1. orthorhombic Mg2SSe2Zn (#36), (100)-oriented surface, thickness t = 12.3 Å: GGA-PBEsol surface energy σ 0.50 J/m^2
2. monoclinic YC (yttrium monocarbide) (#12), (010)-oriented surface, thickness t = 3.5 Å: GGA-PBEsol surface energy σ 1.42 J/m^2
3. tetragonal Ag2BeS4Sn (#121), (100)-oriented surface, thickness t = 10.5 Å: HSE surface energy σ 0.70 J/m^2
4. CrAs2 (C2/m), (100) surface, 7.6 Å film: DFT-LDA (remark: doubtful: it includes the strain energy of another functional's geometry) surface energy σ 1.42 J/m^2
5. SnTe5 (P2/m), (100) surface, 21.9 Å film: HSE (remark: doubtful: it includes the strain energy of another functional's geometry) surface energy σ 0.27 J/m^2
6. monoclinic Sb5SeY6 (#12), (010)-oriented surface, thickness t = 12.8 Å: r²SCAN+SOC (remark: doubtful: it includes the strain energy of another functional's geometry) surface energy σ 1.16 J/m^2
7. monoclinic CdHgTe5Zn3 (#8), (010)-oriented surface, thickness t = 4.4 Å: r²SCAN surface energy σ 0.22 J/m^2
8. monoclinic Br4Cl2TiTl2 (#12), (001)-oriented surface, thickness t = 11.7 Å: HSE surface energy σ 0.03 J/m^2
9. tetragonal FePt4 (#87), (100)-oriented surface, thickness t = 6.1 Å: EAM (force field) surface energy σ 2.93 J/m^2
10. tetragonal FePd3Ti4 (#123), (110)-oriented surface, thickness t = 4.0 Å: PET-OMat-S (machine-learned potential) surface energy σ 1.70 J/m^2
11. tetragonal CuIn2PSe2 (#119), (100)-oriented surface, thickness t = 6.2 Å: GGA-PBEsol surface energy σ 0.60 J/m^2
12. orthorhombic WGe2 (tungsten digermanide) (#62), (001)-oriented surface, thickness t = 12.8 Å: GGA-PBEsol surface energy σ 2.63 J/m^2